Calculated properties

1. Sr3Ca3GeO8 (C2/m): r2SCAN average volume per atom 15 Å³ per atom